| Formula | Symmetry | Functional | Computed direct band gap [eV] |
|---|---|---|---|
| MgBeSe$_2$ | Cm | hybrid DFT (HSE06) | 3.916 |